1. monoclinic Al3As2Sb (space group Cm, #8): PBE0 computed smallest direct gap 2.067 eV
2. cubic antiperovskite lithium oxychloride, (111) in-plane biaxial strain of +2.25%, no out-of-plane cell relaxation: r2SCAN meta-GGA computed smallest direct gap 5.478 eV